Q: What does transition-state theory on optB88-vdW//r²SCAN+rVV10 give for the reaction Mo(MeCp)(CO)2(NO) → Mo(MeCp)(CO)(NO)* + CO (Mo(MeCp)(CO)2(NO) = dicarbonyl(methylcyclopentadienyl)(nitrosyl)molybdenum) on Si(100)-(2×1):H with one H per dimer atom (supercell area 1.18 nm², p<sub>gas</sub> = 10 Pa) (remark: not checked against measurements)?
A: The log10 k in s⁻¹ for the product desorption step at 250 °C is 12.9.

Q: What does transition-state theory on optB88-vdW//r²SCAN+rVV10 give for (cyclopentadienyl)tris(dimethylamido)hafnium adsorbed on a full inhibitor layer of ethanol (bound by EtOH → C2H5O* + ½ H2; 5.7 per nm²) on bare Ru(0001) slab (supercell area of 1.57 nm²) (remark: not checked against measurements; with estimated vibrations)?
A: The 150 °C rate constant for desorption as the intact molecule, as log10(k/s⁻¹) is 10.7 and the 250 °C rate constant for desorption as the intact molecule, as log10(k/s⁻¹) is 12.3.

Task: estimate the ωB97X-D3(BJ) result for gaseous IrOI2 (name: diiodooxoiridium).
Answer: Ir–O distance 1.662 Å, r(Ir-I) (center to ligand) 2.485 Å, angle between two Ir–I bonds 119 degrees and iodine–iridium–oxygen angle 121 degrees

Q: What does ωB97M-V//ωB97X-D3(BJ) give for gaseous Nb(NMe2) (name: (dimethylamido)niobium) (remark: not checked against measurements)?
A: The VIE is 6.13 eV, the IP_ad is 5.95 eV, the vertical electron affinity (VEA) is 0.54 eV, the adiabatic EA is 0.59 eV and the E(neutral) − E(anion) at the anion's equilibrium geometry is 0.59 eV.